With DFT (r2SCAN), we obtain for InGaZnO4 (R3m) with Mn on 11.1% of the Zn sites (1.4×10²¹ cm⁻³) (crystal with Ga and Zn in separate layers, periodic array of neutral dopants, at the undoped r2SCAN lattice, no spin-orbit coupling) (remark: not checked against measurements; the valence band edge is ill-defined) a calculated mean energy of the third-lowest majority-spin Mn d level in the gap (above the valence band edge) of 1.65 eV, a calculated bottom of the third-lowest majority-spin Mn d level in the gap (above the valence band edge) of 1.60 eV, a calculated top of the third-lowest majority-spin Mn d level in the gap (above the valence band edge) of 1.67 eV, a filling of the third-lowest majority-spin Mn d level in the gap of 98 % and a share on Mn of the third-lowest majority-spin Mn d level in the gap of 70 %.